crystal  space group  method  formation energy per atom [eV/atom]
MgGe4O9  C2, #5  r2SCAN+rVV10  -1.95